{"formula": "Co5Pd2Ni", "sg": "R3m", "case": "Al substituting for Co (site 2 of 5), 5% Al", "xc": "PBEsol", "unit-cell parameter a [angstrom]": 2.567, "length of lattice vector c [angstrom]": 49.30, "⟨dNN⟩ (dopant site, 12-fold coordination) [angstrom]": 2.566, "ΔV/V (per-atom volumes) [%]": 0.668}